Calculated properties

the reaction Al(CH3CH(CH2)CH3)3* → Al(CH3CH(CH2)CH3)2* + CH3CH(CH2)CH3* on Al-terminated θ-CuAl2(001) precovered with 1.6 hfac per nm², 1.83 nm² cell, hfac: hexafluoroacetylacetonate by harmonic transition-state theory on r2SCAN+rVV10//rev-vdW-DF2 (remark: the same calculation in rev-vdW-DF2 missed its lab check on clean surfaces' barriers; the surface itself rearranges; it may split as it lands; the barrier may be far too high, as the top wasn't joined to the reactant; no saddle, as the path falls straight to the products; may be too fast, as any rise to the separated fragments isn't counted) → log10 of the forward rate constant in s⁻¹ at 200 °C 9.1, log10 of the forward rate constant in s⁻¹ at 300 °C 9.3, log10 of the forward rate constant in s⁻¹ at 400 °C 9.4
the reaction SiHCl* → SiH* + Cl* on Co/Si-terminated CoSi2(110) by harmonic transition-state theory on rev-vdW-DF2 (remark: this method missed its lab check on barriers) → log10 of the forward rate constant in s⁻¹ at 200 °C 9.8, log10 of the forward rate constant in s⁻¹ at 300 °C 10.3, log10 of the forward rate constant in s⁻¹ at 400 °C 10.6, base-10 logarithm of the per-site reverse rate constant in s⁻¹ at 300 °C and unit coverages 7.1
AlH3_ads + CuCl_ads → AlH3Cl_ads + Cu_ads on mixed Al/Cu-terminated η2-CuAl(001) (b < c < a) by harmonic transition-state theory on r2SCAN+rVV10//rev-vdW-DF2 (remark: the same calculation in rev-vdW-DF2 missed its lab check on barriers; a lower path, on which other bonds change too, may exist) → log10 of the forward reaction rate per site in s⁻¹ at unit coverages and 200 °C 5.2, log10 of the forward reaction rate per site in s⁻¹ at unit coverages and 300 °C 6.5, log10 of the forward reaction rate per site in s⁻¹ at unit coverages and 400 °C 7.4, base-10 logarithm of the per-site reverse rate constant in s⁻¹ at 300 °C and unit coverages 8.3
Al(CH3)2Cl* → Al(CH3)Cl* + CH3* on the Al/Rh-terminated RhAl(110) surface with 15.8 preadsorbed Al atoms/nm², surface cell area 1.01 nm² by harmonic transition-state theory on r2SCAN+rVV10//rev-vdW-DF2 (remark: the same calculation in rev-vdW-DF2 missed its lab check on clean surfaces' barriers; the surface itself rearranges; may be too fast, as any rise to the separated fragments isn't counted) → log10 of the forward rate constant in s⁻¹ at 200 °C 11.7, log10 of the forward rate constant in s⁻¹ at 300 °C 11.9, log10 of the forward rate constant in s⁻¹ at 400 °C 12.0, log10 of the reactive sticking probability at 300 °C 0.0
reaction AlH3(N(CH3)3)* → AlH2(N(CH3)3)* + H* on Al/Ir-terminated IrAl(110) precovered with 2.9 CH2CHCH2 per nm², surface cell area 1.02 nm² by harmonic transition-state theory on RPBE//rev-vdW-DF2 (remark: a bond is so stretched that an adsorbate may be little more than its pieces; only an estimate, as no saddle converged; may be too fast, as any rise to the separated fragments isn't counted) → log10 of the forward rate constant in s⁻¹ at 200 °C 8.8, log10 of the forward rate constant in s⁻¹ at 300 °C 9.5, log10 of the forward rate constant in s⁻¹ at 400 °C 10.1
*Mo(NH3)(PF3)2 → *Mo(NH3)(PF3) + *PF3 on β-Mo2N(001) (Mo/N-terminated) by harmonic transition-state theory on rev-vdW-DF2 (remark: this method missed its lab check on barriers; the path may rise further; only an estimate, as no saddle converged; further bonds break past the saddle) → log10 of the forward rate constant in s⁻¹ at 200 °C 8.6, log10 of the forward rate constant in s⁻¹ at 300 °C 9.7, log10 of the forward rate constant in s⁻¹ at 400 °C 10.4, base-10 logarithm of the per-site reverse rate constant in s⁻¹ at 300 °C and unit coverages 13.1
reaction Hf(N(CH3)2)3(NH)* + H* → Hf(N(CH3)2)2(NH)* + HN(CH3)2* on Hf/N-terminated HfN(100) by harmonic transition-state theory on RPBE//rev-vdW-DF2 (remark: a much lower path may exist) → log10 of the forward reaction rate per site in s⁻¹ at unit coverages and 200 °C -11.3, log10 of the forward reaction rate per site in s⁻¹ at unit coverages and 300 °C -7.0, log10 of the forward reaction rate per site in s⁻¹ at unit coverages and 400 °C -4.0, base-10 logarithm of the per-site reverse rate constant in s⁻¹ at 300 °C and unit coverages 5.9
reaction HN(CH3)2* → N(CH3)2* + H* on Al-terminated γ-TiAl(110) precovered with 8.8 C per nm², surface cell area 1.37 nm² by harmonic transition-state theory on rev-vdW-DF2 (remark: this method missed its lab check on clean surfaces' barriers; the surface itself rearranges; the layer rearranges into a lower form than its reference; the layer has a lower arrangement that the search missed; counts from the reactant's rearranged layer; may include a further rebuilding of the surface; the layer is metastable) → log10 of the forward rate constant in s⁻¹ at 200 °C 10.4, log10 of the forward rate constant in s⁻¹ at 300 °C 10.9, log10 of the forward rate constant in s⁻¹ at 400 °C 11.2
HCOOH(ads) → HCOO(ads) + H(ads) on acetylacetonate-covered Ru(0001) (2.5 ligands/nm²), 1.59 nm² cell, acac: acetylacetonate by harmonic transition-state theory on rev-vdW-DF2 (remark: this method missed its lab check on clean surfaces' barriers) → log10 of the forward rate constant in s⁻¹ at 200 °C 11.7, log10 of the forward rate constant in s⁻¹ at 300 °C 12.2, log10 of the forward rate constant in s⁻¹ at 400 °C 12.5, base-10 logarithm of the per-site reverse rate constant in s⁻¹ at 300 °C and unit coverages -0.4
reaction HF* → F* + H* on Si-terminated PtSi(011) (axes b < a < c) precovered with 5.7 F per nm², surface cell area 1.58 nm² by harmonic transition-state theory on r2SCAN+rVV10//rev-vdW-DF2 (remark: the same calculation in rev-vdW-DF2 missed its lab check on clean surfaces' barriers; the surface itself rearranges; the layer rearranges into a lower form than its reference; counts from the reactant's rearranged layer; the top may be too high, as its layer is in a higher form than the reactant's) → log10 of the forward rate constant in s⁻¹ at 200 °C -0.4, log10 of the forward rate constant in s⁻¹ at 300 °C 1.7, log10 of the forward rate constant in s⁻¹ at 400 °C 3.2
the reaction cyclo[C(O)CCH2CH2CHCCH2CH2]* + O* → cyclo[C(O)CCHCH2CHCCH2CH2]* + OH* on Pt(111) by harmonic transition-state theory on RPBE//rev-vdW-DF2 → log10 of the forward reaction rate per site in s⁻¹ at unit coverages and 200 °C 3.0, log10 of the forward reaction rate per site in s⁻¹ at unit coverages and 300 °C 4.8, log10 of the forward reaction rate per site in s⁻¹ at unit coverages and 400 °C 6.0, base-10 logarithm of the per-site reverse rate constant in s⁻¹ at 300 °C and unit coverages 0.5
the reaction MoBr4* + Si* → MoBr3* + SiBr* on Si-terminated Mo3Si(110) precovered with 17.7 Si per nm², 1.35 nm² cell by harmonic transition-state theory on RPBE//rev-vdW-DF2 (remark: the surface itself rearranges; the barrier may be too high, as the path starts above the reactants' lowest state; the search may have missed a lower arrangement of the layer; a lower path, on which other bonds change too, may exist; the barrier may be too low, as DFT didn't follow the whole path; DFT didn't follow the whole path) → log10 of the forward reaction rate per site in s⁻¹ at unit coverages and 200 °C -1.5, log10 of the forward reaction rate per site in s⁻¹ at unit coverages and 300 °C 1.0, log10 of the forward reaction rate per site in s⁻¹ at unit coverages and 400 °C 2.8